Crystal & System & Method & Remark & Result \\
\hline
trisilylamine adsorbed on amorphous SiO2 with 4.1 Si-CH3 per nm² & coverage 0.69 per nm², intact & rev-vdW-DF2//r2SCAN+rVV10 & not checked against measurements; one small patch, and a learned potential made the glass & adsorption energy, defined as E(adsorbate/surface) − E(surface) − E(free adsorbate) -0.56 eV \\
SiH3(NMe2) adsorbed on Si(111), with one Cl on each top Si atom & not dissociated, surface concentration 0.87E14 cm-2 & RPBE-D3//r2SCAN+rVV10 & not checked against measurements & adsorption energy, defined as E(adsorbate/surface) − E(surface) − E(free adsorbate) -0.32 eV \\
IrF5* on Si-terminated IrSi(011) (setting with b < a < c) & - & RPBE//rev-vdW-DF2 & the same calculation in rev-vdW-DF2 missed its lab check; some starts fell apart, so it may be short-lived & energy of adsorption (negative = exothermic) -4.42 eV; reaction energy of formation from solid iridium, gaseous HF and gaseous H2 1.69 eV \\
Ta(NtBu)(NEtMe)3 adsorbed on hydroxylated α-Al2O3(0001), with 15.3 bridging OH per nm² & coverage 0.73 per nm², intact & RPBE-D3//r2SCAN+rVV10 & not checked against measurements & adsorption energy, defined as E(adsorbate/surface) − E(surface) − E(free adsorbate) -1.25 eV \\